Zr₆Si₂BC [C2/m] by TM → theoretical band gap 0.00 eV
HfSnPtSe₆ (hafnium tin platinum selenide) [R3] by r2SCAN+rVV10 → theoretical band gap 1.12 eV
intermetallic Co₅Ru₄ [I4/mmm] by PBEsol+DMFT → theoretical band gap 0.00 eV
Cu2HgSnSTe3 [Cm], +3% uniaxial strain along [010] by BEEF-vdW → theoretical band gap 0.00 eV
Al2TeS [P4/mmm], on the lattice of Ga2TeS by DFT-HSE06 → theoretical band gap 0.00 eV
Pb2H3Br [P-3m1] by DFT-r2SCAN (remark: doubtful: so small a gap may close between the k-points) → theoretical band gap 0.07 eV
YFe₂C₂ (yttrium iron carbide) [I4/mmm], on the lattice of LaFe2C2 by AM05+U → theoretical band gap 0.00 eV
MgSn₃Se₃Te [Pmm2] by SCAN → theoretical band gap 0.00 eV
BaMoS4 [I41/a] by DFT-HSE06 → theoretical band gap 1.88 eV
C₂CuN₂Se₂ [C2/m] by r2SCAN+D3(BJ)-ATM → theoretical band gap 0.00 eV
HfSn4S7Se3 [P3m1] by DFT-HSE06 → theoretical band gap 1.44 eV
WTlCl6 [F-43m] by DFT-HSE06 → theoretical band gap 0.00 eV
Ga₄AlInN₆ (gallium aluminum indium nitride) [R3] by DD-RSH-CAM → theoretical band gap 3.31 eV
intermetallic Ti₃Mo₄ [I4/mmm], at 10 GPa by DFT (LDA) → theoretical band gap 0.00 eV
ZnCdGe₂P₂As₂ [C2], +3% shear strain between [010] and [100] by DFT-HSE06 → theoretical band gap 1.20 eV
W5Ag3 [Cmm2] by DFT-PBEsol → theoretical band gap 0.00 eV
In₃Al₂As₂Sb₃ [R3m] by DFT-PBEsol → theoretical band gap 0.00 eV
BaSrAl₄Se₄Te₄ [C222] by DFT-HSE06 → theoretical band gap 2.90 eV
intermetallic Rh₃Ir₅ [I4̄m2] by DFT-HSE06 → theoretical band gap 0.00 eV
LuMn₆Se₈ (lutetium manganese selenide) [Fm3̄m], +2% uniaxial strain along [111] by DFT-r2SCAN (remark: not the ground state) → theoretical band gap 0.00 eV
LiSeAsS [Cm], -0.5% biaxial strain in the (100) plane by MN12-SX → theoretical band gap 1.00 eV
ZnAc₂O₄ (zinc actinium oxide) [I4/mmm], +1% biaxial strain in the (001) plane, other dimensions held by DFT-HSE06 → theoretical band gap 2.57 eV
TaNbC2 [P-3m1], at 8 GPa by rSCAN → theoretical band gap 0.00 eV
ZrSnTeS₃, 2D sheet by HISS → theoretical band gap 0.00 eV